Computed values

As2 Ca1 Zn2 (P-3m1, #164), temperature: 300 K by r²SCAN → lattice thermal conductivity within one 100 nm grain (a) 3.7 W/(m K), lattice thermal conductivity within one 100 nm grain (b) 3.7 W/(m K), lattice thermal conductivity within one 100 nm grain (c) 2.0 W/(m K)
F5 O1 V3 (C2/m, #12), temperature: 300 K by r2SCAN+U → lattice thermal conductivity within one 100 nm grain (a) 7.9 W/(m K), lattice thermal conductivity within one 100 nm grain (b) 6.1 W/(m K), lattice thermal conductivity within one 100 nm grain (c) 6.4 W/(m K)
F6 Na2 Pt1 (P321, #150), temperature: 300 K by r²SCAN → lattice thermal conductivity within one 100 nm grain (a) 0.89 W/(m K), lattice thermal conductivity within one 100 nm grain (b) 0.89 W/(m K), lattice thermal conductivity within one 100 nm grain (c) 0.80 W/(m K)
Cu1 Rh1 S4 Sn1 (Imma, #74), temperature: 300 K by r²SCAN → lattice thermal conductivity within one 100 nm grain (a) 4.0 W/(m K), lattice thermal conductivity within one 100 nm grain (b) 3.6 W/(m K), lattice thermal conductivity within one 100 nm grain (c) 3.3 W/(m K)
F1 Si1 Sr1 (R-3m, #166), temperature: 300 K by r²SCAN → lattice thermal conductivity within one 100 nm grain (a) 6.2 W/(m K), lattice thermal conductivity within one 100 nm grain (b) 6.2 W/(m K), lattice thermal conductivity within one 100 nm grain (c) 2.7 W/(m K)
Sr3Ca3TiS8 (R-3m), at 600 K by r2SCAN+rVV10 → lattice thermal conductivity within one 100 nm grain (a) 1.5 W/(m K), lattice thermal conductivity within one 100 nm grain (b) 1.5 W/(m K), lattice thermal conductivity within one 100 nm grain (c) 1.6 W/(m K)
Hf1 In3 Sc3 Se8 (R-3m, #166), temperature: 300 K by r2SCAN+rVV10 → lattice thermal conductivity within one 100 nm grain (a) 0.90 W/(m K), lattice thermal conductivity within one 100 nm grain (b) 0.90 W/(m K), lattice thermal conductivity within one 100 nm grain (c) 0.35 W/(m K)
Mn2CrO4 (C2/c), at 300 K by r2SCAN+U → lattice thermal conductivity within one 100 nm grain (a) 9.3 W/(m K), lattice thermal conductivity within one 100 nm grain (b) 9.6 W/(m K), lattice thermal conductivity within one 100 nm grain (c) 9.8 W/(m K)
Cr3 Cu2 S8 Ti1 (R-3m, #166), temperature: 300 K by r²SCAN (remark: metallic, and in good metals electrons carry most of the heat; the lattice part leaves out scattering by electrons, so may be too high) → lattice thermal conductivity within one 100 nm grain (a) 4.2 W/(m K), lattice thermal conductivity within one 100 nm grain (b) 4.2 W/(m K), lattice thermal conductivity within one 100 nm grain (c) 3.8 W/(m K)
CaLa2Te4 (I-42d), at 600 K by r2SCAN+rVV10 → lattice thermal conductivity within one 100 nm grain (a) 0.53 W/(m K), lattice thermal conductivity within one 100 nm grain (b) 0.53 W/(m K), lattice thermal conductivity within one 100 nm grain (c) 0.56 W/(m K)
KSnSb (P63mc), at 600 K by r2SCAN+rVV10 → lattice thermal conductivity within one 100 nm grain (a) 0.92 W/(m K), lattice thermal conductivity within one 100 nm grain (b) 0.92 W/(m K), lattice thermal conductivity within one 100 nm grain (c) 0.64 W/(m K)
F2 La2 O7 Ta2 (C2/m, #12), temperature: 600 K by r²SCAN → lattice thermal conductivity within one 100 nm grain (a) 1.9 W/(m K), lattice thermal conductivity within one 100 nm grain (b) 4.4 W/(m K), lattice thermal conductivity within one 100 nm grain (c) 2.0 W/(m K)
Ag2 Cr2 Mn1 S6 (C2/m, #12), temperature: 600 K by r²SCAN → lattice thermal conductivity within one 100 nm grain (a) 3.0 W/(m K), lattice thermal conductivity within one 100 nm grain (b) 3.0 W/(m K), lattice thermal conductivity within one 100 nm grain (c) 1.6 W/(m K)
Ga1 S6 Y3 (Cmc21, #36), temperature: 600 K by r²SCAN → lattice thermal conductivity within one 100 nm grain (a) 1.5 W/(m K), lattice thermal conductivity within one 100 nm grain (b) 1.2 W/(m K), lattice thermal conductivity within one 100 nm grain (c) 1.6 W/(m K)
Na1 Nb1 Se2 (P63/mmc, #194), temperature: 300 K by r²SCAN → lattice thermal conductivity within one 100 nm grain (a) 7.9 W/(m K), lattice thermal conductivity within one 100 nm grain (b) 7.9 W/(m K), lattice thermal conductivity within one 100 nm grain (c) 3.2 W/(m K)
Li1 P1 S4 Zn1 (I-4, #82), temperature: 600 K by r²SCAN → lattice thermal conductivity within one 100 nm grain (a) 1.5 W/(m K), lattice thermal conductivity within one 100 nm grain (b) 1.5 W/(m K), lattice thermal conductivity within one 100 nm grain (c) 1.8 W/(m K)
Al1 Ba1 Ga1 Te4 (P4/nbm, #125), temperature: 600 K by r2SCAN+rVV10 → lattice thermal conductivity within one 100 nm grain (a) 0.61 W/(m K), lattice thermal conductivity within one 100 nm grain (b) 0.61 W/(m K), lattice thermal conductivity within one 100 nm grain (c) 0.91 W/(m K)
Cu2 Mn3 O8 (C2/m, #12), temperature: 600 K by r2SCAN+U → lattice thermal conductivity within one 100 nm grain (a) 3.1 W/(m K), lattice thermal conductivity within one 100 nm grain (b) 6.1 W/(m K), lattice thermal conductivity within one 100 nm grain (c) 5.3 W/(m K)
BaY2MgO5 (Immm), at 300 K by r²SCAN → lattice thermal conductivity within one 100 nm grain (a) 4.0 W/(m K), lattice thermal conductivity within one 100 nm grain (b) 3.2 W/(m K), lattice thermal conductivity within one 100 nm grain (c) 2.5 W/(m K)
C22H12MnO8 (P-1, #2), temperature: 300 K by r2SCAN+rVV10 → lattice thermal conductivity within one 100 nm grain (a) 1.5 W/(m K), lattice thermal conductivity within one 100 nm grain (b) 2.1 W/(m K), lattice thermal conductivity within one 100 nm grain (c) 1.9 W/(m K)
Ba3 O9 Pt2 Zr1 (P63/mmc, #194), temperature: 300 K by r²SCAN → lattice thermal conductivity within one 100 nm grain (a) 2.7 W/(m K), lattice thermal conductivity within one 100 nm grain (b) 2.7 W/(m K), lattice thermal conductivity within one 100 nm grain (c) 2.9 W/(m K)
PbSnS3 (Pnma), at 300 K by r2SCAN+rVV10 → lattice thermal conductivity within one 100 nm grain (a) 0.68 W/(m K), lattice thermal conductivity within one 100 nm grain (b) 2.5 W/(m K), lattice thermal conductivity within one 100 nm grain (c) 0.70 W/(m K)
Mg1 P2 (Pna21, #33), temperature: 300 K by r²SCAN → lattice thermal conductivity within one 100 nm grain (a) 4.5 W/(m K), lattice thermal conductivity within one 100 nm grain (b) 5.5 W/(m K), lattice thermal conductivity within one 100 nm grain (c) 7.2 W/(m K)
N10 Si7 Sr1 (Pc, #7), temperature: 300 K by r²SCAN → lattice thermal conductivity within one 100 nm grain (a) 3.2 W/(m K), lattice thermal conductivity within one 100 nm grain (b) 3.2 W/(m K), lattice thermal conductivity within one 100 nm grain (c) 4.2 W/(m K)
As1 Fe1 P1 (P21/c, #14), temperature: 600 K by r²SCAN → lattice thermal conductivity within one 100 nm grain (a) 8.1 W/(m K), lattice thermal conductivity within one 100 nm grain (b) 11 W/(m K), lattice thermal conductivity within one 100 nm grain (c) 10 W/(m K)
Cd1 O2 S2 Sr2 Zn1 (P3m1, #156), temperature: 300 K by r²SCAN → lattice thermal conductivity within one 100 nm grain (a) 3.4 W/(m K), lattice thermal conductivity within one 100 nm grain (b) 3.4 W/(m K), lattice thermal conductivity within one 100 nm grain (c) 1.6 W/(m K)
BaZn2Si2O7 (Cmcm), at 600 K by r²SCAN → lattice thermal conductivity within one 100 nm grain (a) 1.7 W/(m K), lattice thermal conductivity within one 100 nm grain (b) 0.99 W/(m K), lattice thermal conductivity within one 100 nm grain (c) 1.4 W/(m K)
BAM (MgAlB14), temperature: 600 K by r²SCAN (remark: metallic, and in good metals electrons carry most of the heat; the lattice part leaves out scattering by electrons, so may be too high) → lattice thermal conductivity within one 100 nm grain (a) 6.6 W/(m K), lattice thermal conductivity within one 100 nm grain (b) 4.2 W/(m K), lattice thermal conductivity within one 100 nm grain (c) 5.4 W/(m K)
Zn3MnSe4 (I-42m), at 300 K by r²SCAN → lattice thermal conductivity within one 100 nm grain (a) 5.8 W/(m K), lattice thermal conductivity within one 100 nm grain (b) 5.8 W/(m K), lattice thermal conductivity within one 100 nm grain (c) 5.5 W/(m K)
NiSO4 (P21/m), at 300 K by r2SCAN+U+rVV10 → lattice thermal conductivity within one 100 nm grain (a) 7.2 W/(m K), lattice thermal conductivity within one 100 nm grain (b) 4.9 W/(m K), lattice thermal conductivity within one 100 nm grain (c) 1.5 W/(m K)
Fe6 Ge5 (C2/m, #12), temperature: 300 K by r²SCAN (remark: metallic, and in good metals electrons carry most of the heat; the lattice part leaves out scattering by electrons, so may be too high) → lattice thermal conductivity within one 100 nm grain (a) 2.7 W/(m K), lattice thermal conductivity within one 100 nm grain (b) 2.4 W/(m K), lattice thermal conductivity within one 100 nm grain (c) 1.9 W/(m K)
Al1 Fe1 La2 O6 (R-3, #148), temperature: 300 K by r2SCAN+U → lattice thermal conductivity within one 100 nm grain (a) 3.0 W/(m K), lattice thermal conductivity within one 100 nm grain (b) 3.0 W/(m K), lattice thermal conductivity within one 100 nm grain (c) 3.5 W/(m K)